PET-OMAD-S (machine-learned potential) predicts that antiperovskite Ca3PbO (Pm-3m) (at 3 GPa) has a frequency of the lowest Γ-point optical mode (negative values denote imaginary frequencies) of 115.5 cm^-1. PET-OMat-S (machine-learned potential) gives MnVAsSb (P3m1) (at 2 GPa) an average volume per atom of 18 Å3/atom. DFT (PBEsol) gives ordered Cd0.5Zn0.5S (P3m1) (under uniaxial strain of +3% in the [11-20] direction, other dimensions fixed) (remark: doubtful: it includes the strain energy of another functional's geometry) a strain-induced change in total energy of 17.18 meV atom⁻¹. WC predicts that a 2D sheet of Ga1 S1 Se1 Tl1 has a frequency of the lowest Γ-point optical mode (negative values denote imaginary frequencies) of 37.61 cm^-1.